NiAs-type NiTe (P6_3/mmc) / PBEsol / ρ: 8.744 g/cc / nearest-neighbor distance averaged over all atoms: 2.611 Å / lattice parameter a: 3.973 Å / c: 5.176 Å / average distance from the Ni site to its 8 nearest neighbors: 2.622 Å; vs lab value: density = 8.37 g/cm³ (NiAs type, X-ray density, X-ray powder diffraction), a = 3.95, c = 5.36 Å (NiAs type)
ZrNb2Mo3Co7 (R3m) / PBEsol / ρ: 9.646 g/cc / nearest-neighbor distance averaged over all atoms: 2.478 Å / lattice parameter a: 4.781 Å / c: 25.50 Å / average distance from the Zr site to its 16 nearest neighbors: 2.811 Å
PtMg2Li (Fm-3m), (001) biaxial strain, ε = +1% / PBEsol / ρ: 6.410 g/cc / nearest-neighbor distance averaged over all atoms: 2.763 Å / minimum first-shell distance around Pt: 2.763 Å / maximum distance from Pt to its first-shell neighbors: 2.763 Å / strain along the (001) plane normal: -1.305 %
ordered HgS0.5Te0.5 (P4/mmm), under an applied pressure of 3 GPa / PBEsol / ρ: 10.09 g/cc / nearest-neighbor distance averaged over all atoms: 2.838 Å / shortest interatomic distance involving Hg: 2.838 Å
Nb2WCrN4 (Pmm2) / PBEsol / ρ: 10.03 g/cc / nearest-neighbor distance averaged over all atoms: 2.147 Å
AlLiS2 (R-3m) / LDA / ρ: 2.676 g/cc / nearest-neighbor distance averaged over all atoms: 2.441 Å / lattice parameter a: 3.446 Å / c: 17.75 Å / average distance from the S site to its 6 nearest neighbors: 2.482 Å
Zn3Mg3S5Se (P3m1) / PBEsol / ρ: 4.130 g/cc / nearest-neighbor distance averaged over all atoms: 2.554 Å / lattice parameter a: 3.640 Å / c: 17.81 Å / average distance from the Zn site to its 6 nearest neighbors: 2.545 Å
NbScBa2O6 (P4/mmm) / r²SCAN / ρ: 6.001 g/cc / nearest-neighbor distance averaged over all atoms: 2.173 Å / lattice parameter a: 4.116 Å / c: 8.305 Å / average distance from the Ba site to its 12 nearest neighbors: 2.926 Å
BP (Fmm2) / rev-vdW-DF2 / ρ: 2.117 g/cc / nearest-neighbor distance averaged over all atoms: 1.852 Å / lattice parameter a: 3.214 Å / b lattice parameter: 7.347 Å / c: 5.552 Å / average distance from the P site to its 3 nearest neighbors: 1.853 Å; vs lab value: BP (sphalerite, F-43m): density = 2.97 g/cm³ (theoretical (X-ray) density)
Mn2PF (R-3m) / PBE / ρ: 4.445 g/cc / nearest-neighbor distance averaged over all atoms: 2.427 Å / lattice parameter a: 3.626 Å / c: 15.73 Å / average distance from the F site to its 6 nearest neighbors: 2.571 Å
Cu5Mo (Cm) / LDA / ρ: 9.767 g/cc / nearest-neighbor distance averaged over all atoms: 2.472 Å / lattice parameter a: 9.667 Å / b lattice parameter: 2.492 Å / c: 6.074 Å / cell angle beta (conventional cell): 106.0 deg
AlRuMnTa (F-43m), (001) biaxial strain, ε = -1.5% / LDA / ρ: 11.44 g/cc / nearest-neighbor distance averaged over all atoms: 2.580 Å / minimum first-shell distance around Mn: 2.580 Å / maximum distance from Mn to its first-shell neighbors: 2.580 Å / strain along the (001) plane normal: 1.485 %
rock-salt SnP (Fm-3m), +4.5% [001] uniaxial strain / PBEsol / ρ: 5.750 g/cc / nearest-neighbor distance averaged over all atoms: 2.739 Å / minimum first-shell distance around P: 2.739 Å / maximum distance from P to its first-shell neighbors: 2.881 Å / average transverse strain: -0.669 %; vs lab value: SnP (NaCl type, Fm-3m): density = 5.86 g/cm³ (high-pressure phase quenched to ambient, powder X-ray diffraction)
CdPbS2 (P-4m2) / LDA / ρ: 5.596 g/cc / nearest-neighbor distance averaged over all atoms: 2.584 Å / lattice parameter a: 4.254 Å / c: 6.292 Å / average distance from the Pb site to its 4 nearest neighbors: 2.788 Å
HfMo3N4 (P4/mmm) / PBE / ρ: 10.21 g/cc / nearest-neighbor distance averaged over all atoms: 2.150 Å / lattice parameter a: 3.108 Å / c: 8.794 Å / average distance from the Mo site to its 6 nearest neighbors: 2.198 Å
WVSeTe3 (P3m1) / rev-vdW-DF2 / ρ: 8.031 g/cc / nearest-neighbor distance averaged over all atoms: 2.656 Å / lattice parameter a: 3.487 Å / c: 13.67 Å / average distance from the W site to its 6 nearest neighbors: 2.656 Å
ordered Ta0.75Nb0.25Al (I4/mmm) / PBE / ρ: 9.181 g/cc / nearest-neighbor distance averaged over all atoms: 2.832 Å / lattice parameter a: 4.005 Å / c: 16.77 Å / average distance from the Al site to its 13 nearest neighbors: 2.964 Å
SnGaAg (I4mm) / PBEsol / ρ: 8.181 g/cc / nearest-neighbor distance averaged over all atoms: 2.888 Å / lattice parameter a: 3.157 Å / c: 12.07 Å / average distance from the Ga site to its 12 nearest neighbors: 3.038 Å
Ru3Ni2 (Immm) / PBE / ρ: 10.95 g/cc / nearest-neighbor distance averaged over all atoms: 2.541 Å / lattice parameter a: 2.650 Å / b lattice parameter: 3.721 Å / c: 12.94 Å / average distance from the Ru site to its 12 nearest neighbors: 2.633 Å
Sc2AlB3N6 (P-6) / PBE+D3(BJ) / ρ: 2.703 g/cc / nearest-neighbor distance averaged over all atoms: 1.592 Å / lattice parameter a: 5.071 Å / c: 6.437 Å / average distance from the Sc site to its 3 nearest neighbors: 2.048 Å
L12 FeNi3, (001) biaxial strain, ε = -4.5% / PBE / ρ: 9.070 g/cc / nearest-neighbor distance averaged over all atoms: 2.391 Å / minimum first-shell distance around Fe: 2.391 Å / maximum distance from Fe to its first-shell neighbors: 2.511 Å / strain along the (001) plane normal: 4.829 %
SnTiSr2O6 (P4/mmm) / r²SCAN / ρ: 5.714 g/cc / nearest-neighbor distance averaged over all atoms: 2.138 Å / lattice parameter a: 5.638 Å / c: 4.002 Å / average distance from the Sr site to its 12 nearest neighbors: 2.823 Å
ordered MnGa0.75Al0.25 (Pmmm) / PBEsol / ρ: 7.419 g/cc / nearest-neighbor distance averaged over all atoms: 2.597 Å / lattice parameter a: 2.682 Å / b lattice parameter: 5.355 Å / c: 7.106 Å / average distance from the Mn site to its 12 nearest neighbors: 2.625 Å
GaGe (P6_3/mmc) / PBE / ρ: 5.813 g/cc / nearest-neighbor distance averaged over all atoms: 2.742 Å / lattice parameter a: 4.049 Å / c: 5.728 Å / average distance from the Ga site to its 6 nearest neighbors: 2.742 Å
Nb3CrC2N2 (P-6m2) / PBE (remark: not the ground state) / ρ: 7.556 g/cc / nearest-neighbor distance averaged over all atoms: 2.170 Å / lattice parameter a: 3.023 Å / c: 10.63 Å / average distance from the Cr site to its 6 nearest neighbors: 2.128 Å
Zr2Sr3S4Te3 (I4mm) / PBE / ρ: 4.275 g/cc / nearest-neighbor distance averaged over all atoms: 2.723 Å / lattice parameter a: 5.014 Å / c: 29.55 Å / Sr-site bond distance averaged over the first neighbor shell: 3.472 Å
AlB2Sb3 (P3m1) / rVV10 / ρ: 5.531 g/cc / nearest-neighbor distance averaged over all atoms: 2.421 Å / lattice parameter a: 3.728 Å / c: 20.65 Å / Sb-site bond distance averaged over the first neighbor shell: 2.533 Å
ScAgF4 (R-3m) / PBE / ρ: 4.625 g/cc / nearest-neighbor distance averaged over all atoms: 2.177 Å / lattice parameter a: 3.791 Å / c: 19.80 Å / average distance from the Ag site to its 8 nearest neighbors: 2.616 Å
PNbO4 (Cmcm) / PBE / ρ: 4.575 g/cc / nearest-neighbor distance averaged over all atoms: 1.639 Å / lattice parameter a: 5.857 Å / b lattice parameter: 8.315 Å / c: 5.602 Å / average distance from the Nb site to its 6 nearest neighbors: 2.152 Å
Cu2Br3 (R-3c) / PBEsol / ρ: 5.862 g/cc / nearest-neighbor distance averaged over all atoms: 2.558 Å / lattice parameter a: 6.409 Å / c: 17.52 Å / average distance from the Cu site to its 6 nearest neighbors: 2.576 Å
HfSn3S8 (Pmmm) / PBEsol / ρ: 4.909 g/cc / nearest-neighbor distance averaged over all atoms: 2.428 Å / lattice parameter a: 4.213 Å / b lattice parameter: 5.922 Å / c: 10.72 Å / average distance from the S site to its 4 nearest neighbors: 2.671 Å
fluorite-type SrBr2 / PBE / ρ: 3.975 g/cc / nearest-neighbor distance averaged over all atoms: 3.226 Å / lattice parameter a: 7.450 Å / average distance from the Br site to its 4 nearest neighbors: 3.226 Å; vs lab value: SrBr2 (P4/n): density = 4.22 g/cm³ (288 to 298 K)